r2SCAN+rVV10 gives KB3O5 (Cm) a volume of 13.8 Å³ per atom.

DFT (r2SCAN) predicts that tetragonal intermetallic La2Cu (I4/mcm) has a volume of 28.9 Å³ per atom.

r2SCAN+rVV10 gives monoclinic CaH4I2Si2 (C2/m) a calculated band gap of 2.87 eV.

r2SCAN+rVV10 gives monoclinic RbSc5Te8 (rubidium scandium telluride) (C2/m) a lattice thermal conductivity in its worst direction at 300 K by the Boltzmann equation in r2SCAN of 0.68 W/(m K), a share of the lattice thermal conductivity that is tunnelling between modes in r2SCAN with dispersion forces at 300 K of 13 %, a mean width of the phonons, as a share of their frequency, in r2SCAN with dispersion forces at 300 K of 2.8 %, a ratio of the best direction's lattice thermal conductivity to the worst's at 300 K by the Boltzmann equation in r2SCAN of 2.44, a free path beyond which half of the heat is carried at 300 K by the Boltzmann equation in r2SCAN of 9.0 nm and a mean lattice thermal conductivity with one isotope of each element at 300 K by the Boltzmann equation in r2SCAN of 1.07 W/(m K).

r2SCAN+rVV10 predicts that monoclinic BiBrCl2O (C2/m) has a density of 5.26 g/cm³, an energy above competing phases of 48 meV/atom and a cohesive energy of 2.81 eV/atom.

hybrid DFT (HSE06) gives monoclinic AcBO3 (P21/m) a calculated band gap of 6.10 eV.

rev-vdW-DF2 gives ZnICl (P42/nmc) an energy of formation of -0.91 eV per atom.

r2SCAN+rVV10 gives monoclinic TlAuCl4 (thallium tetrachloroaurate) (C2/m) an energy of formation of -0.73 eV per atom.

r2SCAN+rVV10 predicts that rhombohedral RbAsF6 (rubidium hexafluoroarsenate) (R-3) has a density of 3.98 g/cm³, an energy above competing phases of -267 meV/atom and a cohesive energy of 3.85 eV/atom.

DFT (r2SCAN) gives monoclinic CClNPbS (C2/m) an energy of formation of -0.36 eV per atom.

r2SCAN, static, by perturbation theory predicts that Li4Si2B2O9 (P1) has a powder-averaged static d of 0.23 pm/V and a largest static d for like polarisations of 0.40 pm/V.

PBEsol, for the best-conducting or the mean polarisation predicts that cubic intermetallic LiCuSn (F-43m) (wavelength: 633, thickness: 10) (remark: above a zero of ε1 at 3.06 eV that is too damped to count) has an energy of the lowest plasmon for the best-conducting or the mean polarisation of 12.88 eV.

r2SCAN with spin-orbit coupling gives rhombohedral Sr3SnS4 (strontium tin sulfide) (R3m) a band gap with spin-orbit coupling in r2SCAN of 1.20 eV.

DFT (PBEsol) predicts that CaGaSi (P-6m2) (wavelength: 555, thickness: 10) has a yellowness b* of 5, a chroma C* of 8, a share of sunlight that a flat surface absorbs of 51 %, a transmittance of daylight through a film 10 nm thick of 23 %, a width of the hyperbolic range of photon energy of 0.12 eV and a contrast of the reflectance between polarisations at 555 nm of 9 points.

DFT (r2SCAN) gives tetragonal NaLi2Sb (sodium lithium antimonide) (I-4m2) a density of 3.27 g/cm³, an energy above competing phases of 33 meV/atom and a cohesive energy of 2.36 eV/atom.

DFT (r2SCAN) predicts that NaCa3Ag2P3 (Amm2) has a mean electron mass of 0.18 electron masses.